DFT results

| Compound | System | Functional | Remark | Result |
|---|---|---|---|---|
| a-In-Ga-O (cation ratio In:Ga = 1:2) | O atom (neighbours Ga at 1.80 Å (which has 3 O), Ga at 1.89 Å (4 O); 1.94 Å from the defect) at an O vacancy with one H 3.7 Å away (charge 0; as H on metal; the missing O was bonded to 3 Ga; the metals nearest to the vacant site are Ga at 1.8 Å, Ga at 1.9 Å, In at 2.7 Å, Ga at 2.9 Å and Ga at 3.8 Å) | LAK on r²SCAN geometries | a learned potential made the glass; this form is never the stable one in HSE06 | integrated s spin density within the atom's PAW sphere 0.011 electrons; n_p↑ − n_p↓ within the atomic PAW sphere 0.056 electrons |
| a-Ga-Zn-O (cation ratio Ga:Zn = 5:1) | Ga atom (neighbours O at 1.87, 1.88 and 1.91 Å; nearest metal Zn at 2.96 Å; 1.92 Å from the defect) with the most spin in its sphere at an O vacancy holding one H (charge 0; as H on metal; the missing O was bonded to 2 Ga and 2 Zn; nearest metals Zn at 1.8 Å, Ga at 1.9 Å, Ga at 2.0 Å, Zn at 2.2 Å and Ga at 3.3 Å) | LAK on r²SCAN geometries | a learned potential made the glass; it may ionize in a larger cell; this form is never the stable one in HSE06 | integrated s spin density within the atom's PAW sphere 0.202 electrons; n_p↑ − n_p↓ within the atomic PAW sphere 0.122 electrons; l = 2 spin population in the atom's PAW augmentation sphere 0.001 electrons |
| amorphous phase of In-Ga-Zn-O with 3:1:1 cation stoichiometry | O atom (neighbours In at 2.08 Å (which has 4 O), In at 2.21 Å (5 O), In at 2.32 Å (6 O), In at 2.34 Å (4 O); 3.19 Å from the defect) at an O vacancy holding one H (charge 0; as H on metal; the missing O was bonded to 1 In and 3 Zn; nearest metals Zn at 2.0 Å, Zn at 2.0 Å, In at 2.2 Å, Zn at 2.8 Å and In at 3.0 Å) | r2SCAN meta-GGA | a learned potential made the glass; it may ionize in a larger cell; this form is never the stable one in HSE06 | integrated s spin density within the atom's PAW sphere 0.014 electrons; n_p↑ − n_p↓ within the atomic PAW sphere 0.101 electrons |
| reduced-density amorphous InGaZnO₄ (ρ = 5.24 g cm⁻³) | H atom (neighbours Ga at 1.62 Å (which has 3 O), Zn at 1.81 Å (3 O); nearest O at 2.68 and 2.83 Å) at an O vacancy holding one H (charge 0; as H on metal; the missing O was bonded to 2 Ga and 1 Zn; nearest metals Zn at 1.8 Å, Ga at 2.0 Å, Ga at 2.8 Å, Ga at 3.7 Å and Ga at 4.0 Å) | HSE06 on r²SCAN geometries | a learned potential made the glass; this form is never the stable one in HSE06 | integrated s spin density within the atom's PAW sphere 0.001 electrons |
| a-Ga-Zn-O (cation ratio Ga:Zn = 2:1) | Ga atom (neighbours O at 1.86, 1.94, 1.98 and 2.03 Å; H at 1.86 Å; nearest metal Zn at 2.88 Å; 1.86 Å from the defect) with the most spin in its sphere at an O vacancy holding two H (charge +1; as H2; the missing O was bonded to 2 Ga and 2 Zn; nearest metals Ga at 2.2 Å, Ga at 2.3 Å, Zn at 2.3 Å, Zn at 2.4 Å and Zn at 3.4 Å) | r2SCAN meta-GGA | a learned potential made the glass; this form is never the stable one in HSE06 | integrated s spin density within the atom's PAW sphere 0.065 electrons; n_p↑ − n_p↓ within the atomic PAW sphere 0.056 electrons; l = 2 spin population in the atom's PAW augmentation sphere 0.018 electrons |
| a-Ga-Zn-O (cation ratio Ga:Zn = 1:2) | O atom (neighbours Zn at 1.88 Å (which has 2 O), Zn at 1.89 Å (4 O), Zn at 1.93 Å (4 O); 3.45 Å from the defect) at an O vacancy holding one H (charge 0; as H on metal; the missing O was bonded to 1 Ga and 3 Zn; nearest metals Ga at 2.0 Å, Zn at 2.0 Å, Zn at 2.5 Å, Zn at 2.5 Å and Zn at 2.8 Å) | r2SCAN meta-GGA | a learned potential made the glass; this form is never the stable one in HSE06 | integrated s spin density within the atom's PAW sphere 0.012 electrons; n_p↑ − n_p↓ within the atomic PAW sphere 0.111 electrons |
| amorphous phase of In-Ga-Zn-O with 1:2:1 cation stoichiometry | H atom (neighbours Ga at 1.59 Å (which has 3 O), Zn at 1.78 Å (3 O); nearest O at 2.15 and 2.53 Å) at an O vacancy with one H 3.4 Å away (charge 0; as H on metal; the missing O was bonded to 1 In, 2 Ga and 1 Zn; the metals nearest to the vacant site are In at 1.8 Å, Zn at 2.0 Å, Ga at 2.5 Å, Ga at 3.2 Å and Ga at 3.3 Å) | LAK on r²SCAN geometries | a learned potential made the glass; this form is never the stable one in HSE06 | integrated s spin density within the atom's PAW sphere -0.001 electrons |
| amorphous In-Zn oxide (In:Zn = 5:1) | In atom (neighbours O at 2.08, 2.09, 2.14, 2.20 and 2.23 Å; nearest metal Zn at 2.92 Å; 2.09 Å from the defect) at an O vacancy with one H 2.6 Å away (charge 0; as H on metal; the missing O was bonded to 3 In; the metals nearest to the vacant site are In at 2.0 Å, In at 2.1 Å, In at 2.3 Å, Zn at 3.3 Å and Zn at 3.3 Å) | HSE06 on r²SCAN geometries | a learned potential made the glass; it may ionize in a larger cell; this form is never the stable one in HSE06 | integrated s spin density within the atom's PAW sphere 0.006 electrons; n_p↑ − n_p↓ within the atomic PAW sphere 0.005 electrons; l = 2 spin population in the atom's PAW augmentation sphere 0.004 electrons |
| a-In-Ga-O (cation ratio In:Ga = 3:1) | In atom (neighbours O at 2.03, 2.05, 2.15 and 2.21 Å; nearest metal Ga at 3.12 Å; 2.26 Å from the defect) at an O vacancy (charge +1; the missing O was bonded to 2 In and 1 Ga; nearest metals Ga at 1.7 Å, In at 2.3 Å, In at 2.4 Å, In at 3.1 Å and Ga at 3.5 Å) | r2SCAN meta-GGA | a learned potential made the glass; this form is never the stable one in HSE06 | integrated s spin density within the atom's PAW sphere 0.002 electrons; n_p↑ − n_p↓ within the atomic PAW sphere 0.003 electrons; l = 2 spin population in the atom's PAW augmentation sphere 0.008 electrons |